First-principles data

PBEsol run on CsNbS3 [Amm2, orthorhombic] finished: bulk modulus = 18 GPa
PBEsol run on AuInSn2 [P4/mmm, tetragonal] finished: bulk modulus = 57 GPa
PBEsol run on BaZnSi3 [I-4m2, tetragonal] finished: bulk modulus = 70 GPa
PBEsol run on CaSiGeO5 [C2/c, monoclinic] finished: bulk modulus = 145 GPa
PBEsol run on MgZrRhZn [F-43m, cubic] finished: bulk modulus = 125 GPa
PET-OMat-S (machine-learned potential) run on ScZr4 [I4/m, tetragonal] finished: bulk modulus = 76 GPa
MACE-MPA-0 (machine-learned potential) run on HgAlSeBr [Cm] (remark: doubtful) finished: bulk modulus = 17 GPa
PBEsol run on Li2ScGaSe4 [I-4, tetragonal] finished: bulk modulus = 35 GPa